DFT results

PBE0-D3(BJ) run on gas-phase reaction CoCp(CO)(CNMe) → CoCp(CO) + CNMe, CNMe: methyl isocyanide finished: Co-C bond length to the leaving ligand in the reactant = 1.763 Å, total Wiberg-Mayer bond index to the leaving ligand = 0.83, relaxed force constant of the bond that breaks = 307 N/m, QTAIM charge of the leaving ligand in the reactant = -0.05 e, D_e (frozen fragment geometries) = 161 kJ/mol
PBE0-D3(BJ) run on the gas-phase reaction Co(CO)2(NO)(CNMe) → Co(CO)2(NO) + CNMe, CNMe: methyl isocyanide finished: Co-C bond length to the leaving ligand in the reactant = 1.855 Å, total Wiberg-Mayer bond index to the leaving ligand = 0.52, relaxed force constant of the bond that breaks = 191 N/m, QTAIM charge of the leaving ligand in the reactant = 0.01 e, D_e (frozen fragment geometries) = 179 kJ/mol